DFT results

Crystal  Space group  Functional  Bulk modulus [GPa]
Pt2ZrF8  I422  r2SCAN meta-GGA  69
DyPt2In  Fm-3m  GGA-PBE  123
Pd4HgZn2Sn  P4/mmm  r2SCAN meta-GGA  137
K2Te5  C2/m  r2SCAN+rVV10  20